DFT results

Q: What does HSE06 hybrid DFT give for the (112) surface of YPS4 (I41/acd) (ending in S over half a plane of S and S, from the bulk band edges)?
A: The ionization potential is 7.21 eV.

Q: What does r2SCAN meta-GGA give for a randomly mixed alloy of CaIr0.25Pt0.75O3 (Cmcm)?
A: The mean nearest-neighbor Ir–O bond distance is 2.02 angstrom and the mean nearest-neighbor Pt–O bond distance is 2.04 angstrom.